Formula, Space group, System, Functional, Volume [Å³ per atom]
calcium lead telluride Ca₄PbTe₅, I4/mmm, at 2 GPa, r2SCAN meta-GGA, 31.6